Computed values

r2SCAN+rVV10 gives the 193Ir Mössbauer spectrum of monoclinic Na3IrCl7 (space group Cm, #8) an iridium isomer shift referenced to metallic iridium of -1.11 mm/s.